crystal  case  theory  remark  lowest-formation-energy charge state across the whole amorphous In3GaZn2O8 band gap [e]
an O vacancy near the interface of amorphous HfO2 on amorphous In3GaZn2O8  5.5 Å into the amorphous HfO2 from interface 1, at a site bonded to 4 Hf  HISS  one site in one model; shallow levels aren't counted; a nearby site is lower; a lower state of another sort isn't counted; a lower structure may be missing  2
H interstitial near the amorphous Al2O3/amorphous In3GaZn2O8 interface  host a-Al2O3, depth from interface 1: 3.2 Å, bonded neighbors: 1 O at q = +1, 2 Al and 1 Zn at q = -1  DFT-r2SCAN  one site in one model; shallow levels aren't counted  1